Calculated properties

Calculations on the reaction Te(C2H5)2(g) → TeC2H5* + C2H5* (dissociative adsorption; TeC2H5 goes to the In atom and C2H5 to the As atom) at two bonded surface atoms (bare In and bare As) on clean InAs(110) surface (1.57 nm² cell) with transition-state theory on HSE06-D3(BJ)//r²SCAN+rVV10 (remark: r2SCAN+rVV10 missed its lab check on barriers) yield a log10 of the rate coefficient in s⁻¹ for crossing the barrier out of the adsorbed state at 400 °C of -1.0, a log10 of the rate coefficient in s⁻¹ for crossing the barrier out of the adsorbed state at 550 °C of 1.7 and a log10 of the rate coefficient in s⁻¹ for crossing the barrier out of the adsorbed state at 700 °C of 3.6.

Calculations on Co in P63/mmc (under a constant hydrostatic pressure of 8 GPa, in tension along [0001], other stresses relaxed, stress and strain counted from the hydrostatic state) with r²SCAN (remark: past the first instability in PBEsol) yield a true stress at 27.5% tensile strain of 45.3 GPa, a true stress at 30% tensile strain of 46.2 GPa, a true stress at 32.5% tensile strain of 46.5 GPa, a true stress at 35% tensile strain of 46.4 GPa, a true stress at 37.5% tensile strain of 46.0 GPa and a true stress at 40% tensile strain of 45.2 GPa.

Calculations on an In atom (neighbours O at 2.07, 2.12 and 2.20 Å; H at 1.91 Å; nearest metal Zn at 2.66 Å; 1.9 Å from the defect) with the most spin in its sphere at an O vacancy holding one H (charge 0; as H on metal; the missing O was bonded to 2 In and 1 Zn; nearest metals Zn at 1.9 Å, In at 1.9 Å, In at 2.9 Å, In at 2.9 Å and Ga at 3.2 Å) in In-Ga-Zn oxide (amorphous, 4:2:3 metal atomic ratio) with HSE06 on r²SCAN geometries (remark: not checked against measurements; a learned potential made the glass; this method's Ga and In couplings were 30 to 70% too small in two measured radicals; the isotropic part lacks core polarization; this form is never the stable one in HSE06) yield a ¹¹⁵In isotropic hyperfine coupling constant of 3005 MHz, a principal ¹¹⁵In hyperfine coupling constant of least magnitude of 2897 MHz, a ¹¹⁵In hyperfine coupling tensor principal component (intermediate in magnitude) of 2910 MHz and a ¹¹⁵In A-tensor principal value (largest by absolute value) of 3209 MHz.

With r²SCAN+rVV10, we obtain for a C atom (in C5H7O2; bonded to 3 H and C; one of 2 alike) of reacted acetylacetone (enol) (split into C5H7O2 (on La) and H (on O)) on hydroxylated (0001) slab of hexagonal La2O3 (OH coverage: 10.0 nm⁻²) (coverage 0.83 per nm²) (remark: one of several forms of this termination; the surface is metastable, as it has a lower form; other products may be lower) an internuclear distance of the carbon-hydrogen bond of 1.09 Å, a C-C bond distance of 1.50 Å and a height h above the top non-H atom of the adsorbate-free slab of 2.3 Å.

Calculations on CoCl* on CoSi2(111) (Si-terminated) with 9.0 Cl per nm² pre-adsorbed (1.12 nm² cell) with rev-vdW-DF2 (remark: this method missed its lab check on clean surfaces; the surface itself rearranges; the layer rearranges into a higher form than its reference, and a lower one may exist; may include a further rebuilding of the surface) yield a ΔEf (vs. Co(s), HCl(g), H2(g)) of 0.63 eV and a ΔΔE_ads vs. clean surface (positive = weaker binding) of 1.80 eV.

Calculations on a single Au adatom at a close-packed step on vicinal Rh(100) with PBEsol (remark: the same calculation in r2SCAN+rVV10 missed its lab check on metal adatoms) yield an adatom adsorption energy at the lower step edge, referenced to the isolated atom (negative if bound) of -4.146 eV.

Calculations on an O atom (bonded to 2 In and 2 Zn at 2.07 to 2.15 Å) in In-Ga-Zn oxide (amorphous, 4:1:1 metal atomic ratio) (defect-free, quenched sample 7) with r²SCAN (remark: such values missed their lab check; a learned potential made the glass) yield a ¹⁷O quadrupolar coupling constant C_Q of -1.98 MHz and a ηQ of 0.49.

Calculations on a Zr dopant on an Y site (Zr_Y) in cubic Y2O3 in Ia-3 (on the Y site with 6 O neighbours at a mean 2.28 Å, net spin 1 μB at charge 0 and 0 μB at charge -1, in a metastable form at charge -1) with HSE06 (remark: a lower electronic state was found; such barriers missed their lab check, and real ones can be far lower) yield an Eb,n (classical, CC diagram, q = 0 before capture) of 0.15 eV and a Marcus barrier for electron capture in charge state 0 of 0.14 eV.

Calculations on a Ga atom (bonded to 4 O; 3.30 Å from the defect) at an O vacancy holding one H (charge -1; as H on metal; the missing O was bonded to 2 Ga and 1 Zn; nearest metals Ga at 1.7 Å, Zn at 1.9 Å, Ga at 2.5 Å, Zn at 3.2 Å and Ga at 3.3 Å) in In-Ga-Zn oxide (amorphous, 1:3:6 metal atomic ratio) with r²SCAN (remark: not checked against measurements; a learned potential made the glass; it may ionize in a larger cell; metals trap two of the electrons, and in HSE06 such forms are almost never as stable as charge +1; without the cell's charged background, about 0.2 eV higher per unit of positive charge; with the core hole its sign may differ) yield a Ga 1s binding energy shift in the initial-state approximation, relative to the Ga mean in the pristine film of 0.49 eV and an initial-state Ga 1s core-level shift (CLS) from the same atom's binding energy in the pristine structure of -0.06 eV.

With BEEF-vdW on rescaled rev-vdW-DF2 geometries, we obtain for fluorine interstitial in the subsurface region of TaSi2(10-12) (Si-terminated) (the most weakly bound atom of an adsorbed layer of 9.8 F atoms/nm² (10 per cell), with the others left on the surface, most stable site 2.15 to 4.3 Å deep) (remark: the same calculation in rev-vdW-DF2 missed its lab check on pure metals; the layer reconstructs the surface, and other reconstructions may be lower; metastable, as a structure with a displaced host atom lies lower; reference state: metastable, as a structure with a displaced host atom lies lower) an energy difference ΔE with respect to F at the surface adsorption site of 3.41 eV.

Calculations on the reaction Si-CH3 + HBr → Si-Br + CH4 of one molecule with one Si-CH3 bond in hydrogenated amorphous SiC with 42 atomic percent hydrogen (simulated as Si40C44H60) (at one 1.89 Å bond picked as typical, with the attacked Si bonded to 3 C and 1 Si, and the leaving C to 3 H and 1 Si at angles of 107°, 107° and 119° to the bond) with r²SCAN on r²SCAN+rVV10 geometries (remark: barely checked against measurements; the glass is a bond-switching model; probably about 0.2 eV too low, to judge by coupled cluster on molecules; the highest of 2 saddles) yield an energy of the transition state with respect to the separated reactants (free molecule and glass) of 1.76 eV and an activation barrier ΔE‡ referenced to the molecule's most stable precursor state at the bond of 1.99 eV.

Calculations on the aqueous cleavage of the Ge-Si bond of GeH2(OH)-SiH3 (a cluster model of SiGe) by NH2O⁻ (3 further explicit waters, etchant at 1 mol/L, associative path) with ωB97M-V/SMD//B3LYP-D4 (remark: this method missed its lab check) yield a reactant complex (RC) electronic energy relative to infinitely separated reactants of -49.7 kJ/mol, an electronic energy of the first saddle point (Ge–O bond making with H transfer) relative to the separated-reactant asymptote of -28.9 kJ/mol, an electronic energy change from the separated reactants to the first intermediate (adduct) of -51.0 kJ/mol, a ΔE_elec of the Ge–Si bond-breaking transition state TS2 vs. separated reactants of 23.0 kJ/mol, a relative electronic energy of the second intermediate (bond cleaved, new group at the center, separated reactants set to zero) of 13.3 kJ/mol and a ΔE(TS3, H transfer) relative to isolated reactants of 36.8 kJ/mol.

With binary-encounter-Bethe (BEB) theory on G0W0 levels//ωB97X-D3(BJ), we obtain for gaseous SbMe2 (name: dimethylantimony) (remark: not checked against measurements) an electron kinetic energy at the ionisation cross-section peak (E_peak) of 60 eV.

Calculations on C replacing O, plus added H, near the interface of an amorphous Al2O3 layer on amorphous In3GaZn2O8 (2.3 Å into the amorphous In3GaZn2O8 from interface 1) with TASK (remark: one site in one model; shallow levels aren't counted; the passivant doesn't stay bonded at the defect; includes a wider rearrangement of the stack; its depth differs with its charge) yield a thermodynamically stable charge state with EF at the valence band maximum of amorphous In3GaZn2O8 of 7 e and a stable charge state with the Fermi level at the conduction band minimum of a-In3GaZn2O8 of -1 e.

Calculations on O-site N near the a-HfO2/a-InGa3Zn2O8 interface (1.9 Å into the amorphous HfO2 from interface 1, at a site bonded to 3 Hf + 1 Zn) with r²SCAN (remark: one site in one model; one charge is only metastable; includes a wider rearrangement of the stack; the same calculation in HSE06 missed its lab check) yield a thermodynamic transition level ε(+1/0) relative to the valence band maximum of amorphous InGa3Zn2O8 of 2.00 eV.

With rev-vdW-DF2, we obtain for CHCHNH2* dissociation to CHCHNH* and H* on NiSi(010) with mixed Ni/Si termination (indexed with b < a < c) a transition-state N–H bond length for the bond being broken of 1.54 Å, a rigid-slab imaginary frequency at the first-order saddle point, given as a positive number of 786 cm^-1, a Bader charge on the adsorbate in the transition state (net) of -1.22 e and a ZPE(TS) − ZPE(reactant state) of -0.21 eV.

Calculations on an O atom (neighbours Zn at 2.04 Å (which has 5 O), In at 2.10 Å (5 O), In at 2.18 Å (5 O), In at 2.28 Å (5 O); 2.36 Å from the defect) at an O vacancy (charge +2; the missing O was bonded to 4 In; nearest metals In at 2.3 Å, In at 2.4 Å, In at 2.5 Å, In at 2.6 Å and Ga at 3.5 Å) in In-Ga-Zn oxide (amorphous, 3:1:2 metal atomic ratio) (1 eV broadening, energy scale calibrated to ZnO's measured peak) with r²SCAN with a full core hole (remark: not checked against measurements; a learned potential made the glass) yield a σ_peak (O K-edge absorption, 1st of 4 peaks) of 1.13 Mb, a maximum cross-section σ_max of O K-edge absorption peak 2 of 4 of 0.68 Mb, an O K-edge NEXAFS cross section at the 3rd of 4 maxima of 0.76 Mb and an oxygen K-edge X-ray absorption cross section at peak 4 of 4 of 0.47 Mb.

Calculations on the reaction MoO2I2* + B* → MoO2I* + BI* on Mo(110) precovered with 23.2 B per nm² (1.12 nm² cell) with harmonic transition-state theory on r²SCAN+rVV10//rev-vdW-DF2 (remark: the same calculation in rev-vdW-DF2 missed its lab check on clean surfaces' barriers; the path may rise further; only an estimate, as no saddle converged; may be too fast, as any rise to the separated fragments isn't counted) yield a log10 of the forward rate constant in s⁻¹ at 200 °C, per site at unit coverages of 5.0, a log10 of the forward rate constant in s⁻¹ at 300 °C, per site at unit coverages of 6.3 and a log10 of the forward rate constant in s⁻¹ at 400 °C, per site at unit coverages of 7.2.

With PW6B95-D3(BJ) on a saddle from the learned potential OrbMol-v2, we obtain for the gas-phase ligand-exchange reaction TiHF3 + AlH3 → TiH2F2 + AlH2F (remark: not checked against measurements; DFT didn't confirm this saddle) a zero-point-exclusive TS energy relative to the reactants at infinite separation (S = 0 path, elementary step 2 of 2) of -104.8 kJ/mol.

Calculations on CH3OH* → CH3O* + H* on Ru(10-15) with 1.2 nm⁻² of preadsorbed 1,3-cyclohexadiene (1.69 nm² cell, chd: 1,3-cyclohexadiene) with RPBE//rev-vdW-DF2 yield an Ea from the adsorbed reactant of 0.53 eV and an Ea,rev (from separately adsorbed products) of 1.30 eV.

With B3LYP-D4/C-PCM, we obtain for the aqueous cleavage of the Si-H bond of SiH-H on an edge of a ten-atom cage cut from silicon and capped with H, as on a (100) face (a cluster model of silicon) by OH⁻ with N(CH3)4⁺ (3 further explicit waters, etchant at 1 mol/L, its parts already together, associative path) (remark: this method missed its lab check; B3LYP-D4 and ωB97M-V disagree, so the saddle may be misplaced) a Gibbs energy change at 25 °C on going from the structure at the foot of the ωB97M-V barrier to the one at its top of 86.2 kJ/mol.

With r²SCAN, we obtain for S_Ge at the perfect screw dislocation in cubic Ge in Fd-3m (Burgers vector 1/2⟨110⟩, line along ⟨110⟩, core structure: glide set, reconstructed with a double period, one defect per 16.1 Å of line) a dNN(S), bulk, q = +1 of 2.54 Å, a net charge on the sulfur atom from Löwdin population analysis, for the bulk defect with total charge +1 of -0.09 e and a m_Hirshfeld(S) in the bulk, q = +1 of 0.06 μB.

With DD-PBE0 on HSE06 geometries, we obtain for the N-Sc pair (N_O–Sc_Hf) in monoclinic HfO2 in P21/c (charge +1, spin 1/2, on the O site with 3 Hf at a mean 2.08 Å, about C1 symmetry, nucleus: O with 1 N at 1.39 Å, 2 Hf at 2.25 to 2.26 Å and 1 Sc at 2.26 Å, 1.39 Å from the atom with the most spin) an isotropic ¹⁷O hyperfine constant A_iso of -11.3 MHz, an anisotropic ¹⁷O hyperfine coupling constant b (A∥ = a + 2b) of -21.0 MHz, an electric quadrupole interaction constant eQV_zz/h of O-17 of -11.7 MHz and a spin density integrated over the atom's Voronoi cell of 0.113 electrons.

With ωB97M-V//ωB97X-D3(BJ), we obtain for the gas-phase dissociation AsH(NEtMe)2⁻ → AsH(NEtMe) + NEtMe⁻ (remark: not checked against measurements; the ion is at best metastable) an energy of dissociation at 0 K of 1.14 eV.